DFT results

NaLiTaNbO6 (R3), neutral Li vacancy, 40-atom cell by DFT-r2SCAN -> net spin moment of the cell 0.998 μB, largest spin moment on one atom 0.089 μB
willemite-II silicon nitride, neutral Si antisite on the N site (SiN), 28-atom host supercell by DFT-PBEsol -> net spin moment of the cell 1 μB, largest spin moment on one atom 0.231 μB